r²SCAN+SOC gives free carriers (electrons) in Ba3Si6O9N4 (P3) a 600 K Seebeck coefficient when doped to 1e+18 carriers per cubic centimeter of -480 uV/K, a 600 K Seebeck coefficient when doped to 1e+19 carriers per cubic centimeter of -285 uV/K, a 600 K Seebeck coefficient when doped to 1e+20 carriers per cubic centimeter of -114 uV/K and a 600 K Seebeck coefficient when doped to 1e+21 carriers per cubic centimeter of -29 uV/K.

r²SCAN+SOC predicts that free carriers (electrons) in vacancy-ordered double perovskite PtCs2Cl6 (Fm-3m) has a 600 K Seebeck coefficient when doped to 1e+18 carriers per cubic centimeter of -660 uV/K, a 600 K Seebeck coefficient when doped to 1e+19 carriers per cubic centimeter of -462 uV/K, a 600 K Seebeck coefficient when doped to 1e+20 carriers per cubic centimeter of -267 uV/K and a 600 K Seebeck coefficient when doped to 1e+21 carriers per cubic centimeter of -96 uV/K.

r²SCAN+SOC predicts that free holes in zinc indium gallium oxide (ZnInGaO4) (R3m) has a 600 K Seebeck coefficient when doped to 1e+18 carriers per cubic centimeter of 738 uV/K, a 600 K Seebeck coefficient when doped to 1e+19 carriers per cubic centimeter of 540 uV/K, a 600 K Seebeck coefficient when doped to 1e+20 carriers per cubic centimeter of 342 uV/K and a 600 K Seebeck coefficient when doped to 1e+21 carriers per cubic centimeter of 152 uV/K.

DFT-HSE06 predicts that free carriers (electrons) in half-Heusler BiNiDy has a 600 K Seebeck coefficient when doped to 1e+18 carriers per cubic centimeter of 25 uV/K, a 600 K Seebeck coefficient when doped to 1e+19 carriers per cubic centimeter of -274 uV/K, a 600 K Seebeck coefficient when doped to 1e+20 carriers per cubic centimeter of -253 uV/K and a 600 K Seebeck coefficient when doped to 1e+21 carriers per cubic centimeter of -85 uV/K.

HSE06+SOC predicts that free holes in ZnCu2SiSe2S2 (C2) has a 600 K Seebeck coefficient when doped to 1e+18 carriers per cubic centimeter of 668 uV/K, a 600 K Seebeck coefficient when doped to 1e+19 carriers per cubic centimeter of 471 uV/K, a 600 K Seebeck coefficient when doped to 1e+20 carriers per cubic centimeter of 283 uV/K and a 600 K Seebeck coefficient when doped to 1e+21 carriers per cubic centimeter of 139 uV/K.

HSE06+SOC predicts that holes in HfP2O6F2 (P-3m1) has a 600 K Seebeck coefficient when doped to 1e+18 carriers per cubic centimeter of 713 uV/K, a 600 K Seebeck coefficient when doped to 1e+19 carriers per cubic centimeter of 515 uV/K, a 600 K Seebeck coefficient when doped to 1e+20 carriers per cubic centimeter of 317 uV/K and a 600 K Seebeck coefficient when doped to 1e+21 carriers per cubic centimeter of 124 uV/K.

HSE06+SOC gives free carriers (electrons) in SnMg2GeP4 (I-4) a 600 K Seebeck coefficient when doped to 1e+18 carriers per cubic centimeter of -635 uV/K, a 600 K Seebeck coefficient when doped to 1e+19 carriers per cubic centimeter of -438 uV/K, a 600 K Seebeck coefficient when doped to 1e+20 carriers per cubic centimeter of -251 uV/K and a 600 K Seebeck coefficient when doped to 1e+21 carriers per cubic centimeter of -110 uV/K.

HSE06+SOC gives free holes in Ag3PS4 (Pmn21) a 600 K Seebeck coefficient when doped to 1e+18 carriers per cubic centimeter of 612 uV/K, a 600 K Seebeck coefficient when doped to 1e+19 carriers per cubic centimeter of 415 uV/K, a 600 K Seebeck coefficient when doped to 1e+20 carriers per cubic centimeter of 226 uV/K and a 600 K Seebeck coefficient when doped to 1e+21 carriers per cubic centimeter of 86 uV/K.

HSE06+SOC gives electrons in KBe2(BO3)F2 (R32) a 600 K Seebeck coefficient when doped to 1e+18 carriers per cubic centimeter of -514 uV/K, a 600 K Seebeck coefficient when doped to 1e+19 carriers per cubic centimeter of -318 uV/K and a 600 K Seebeck coefficient when doped to 1e+20 carriers per cubic centimeter of -139 uV/K.

r²SCAN+SOC gives free carriers (electrons) in silver gold phosphide (AgAuP3) (C2/m) (remark: The undoped crystal's own electrons and holes change the coefficient by 10 μV/K or more up to 10¹⁸ per cm³ at 300 K, up to 10¹⁹ at 600 K and up to 10¹⁹ at 900 K, and the second set's often at heavier doping and lower temperature too. Those values hang on the gap, and on giving electrons and holes the same relaxation time. r2SCAN usually makes a gap too narrow. HSE06 gives these bands a gap of 0.56 eV) a 600 K Seebeck coefficient when doped to 1e+18 carriers per cubic centimeter of -126 uV/K, a 600 K Seebeck coefficient when doped to 1e+19 carriers per cubic centimeter of -215 uV/K and a 600 K Seebeck coefficient when doped to 1e+20 carriers per cubic centimeter of -98 uV/K.

HSE06+SOC gives free holes in zinc tin fluoride (Zn2SnF6) (P-31m) a 600 K Seebeck coefficient when doped to 1e+18 carriers per cubic centimeter of 662 uV/K, a 600 K Seebeck coefficient when doped to 1e+19 carriers per cubic centimeter of 464 uV/K, a 600 K Seebeck coefficient when doped to 1e+20 carriers per cubic centimeter of 271 uV/K and a 600 K Seebeck coefficient when doped to 1e+21 carriers per cubic centimeter of 113 uV/K.

HSE06+SOC predicts that free holes in BaGa2P4O14 (P-1) has a 600 K Seebeck coefficient when doped to 1e+18 carriers per cubic centimeter of 772 uV/K, a 600 K Seebeck coefficient when doped to 1e+19 carriers per cubic centimeter of 574 uV/K, a 600 K Seebeck coefficient when doped to 1e+20 carriers per cubic centimeter of 375 uV/K and a 600 K Seebeck coefficient when doped to 1e+21 carriers per cubic centimeter of 178 uV/K.

HSE06+SOC gives free carriers (electrons) in P (P-3m1) a 600 K Seebeck coefficient when doped to 1e+18 carriers per cubic centimeter of -611 uV/K, a 600 K Seebeck coefficient when doped to 1e+19 carriers per cubic centimeter of -416 uV/K, a 600 K Seebeck coefficient when doped to 1e+20 carriers per cubic centimeter of -229 uV/K and a 600 K Seebeck coefficient when doped to 1e+21 carriers per cubic centimeter of -95 uV/K.

HSE06+SOC predicts that free holes in tin oxide (Sn5O6) (P21/c) has a 600 K Seebeck coefficient when doped to 1e+18 carriers per cubic centimeter of 661 uV/K, a 600 K Seebeck coefficient when doped to 1e+19 carriers per cubic centimeter of 464 uV/K, a 600 K Seebeck coefficient when doped to 1e+20 carriers per cubic centimeter of 270 uV/K and a 600 K Seebeck coefficient when doped to 1e+21 carriers per cubic centimeter of 95 uV/K.

HSE06+SOC predicts that free carriers (electrons) in lutetium niobium oxide (LuNbO4) (C2/m) has a 600 K Seebeck coefficient when doped to 1e+18 carriers per cubic centimeter of -624 uV/K, a 600 K Seebeck coefficient when doped to 1e+19 carriers per cubic centimeter of -426 uV/K, a 600 K Seebeck coefficient when doped to 1e+20 carriers per cubic centimeter of -234 uV/K and a 600 K Seebeck coefficient when doped to 1e+21 carriers per cubic centimeter of -74 uV/K.

r²SCAN+SOC gives free holes in barium aluminum phosphide (Ba3Al2P4) (C2/c) a 600 K Seebeck coefficient when doped to 1e+18 carriers per cubic centimeter of 618 uV/K, a 600 K Seebeck coefficient when doped to 1e+19 carriers per cubic centimeter of 421 uV/K, a 600 K Seebeck coefficient when doped to 1e+20 carriers per cubic centimeter of 235 uV/K and a 600 K Seebeck coefficient when doped to 1e+21 carriers per cubic centimeter of 95 uV/K.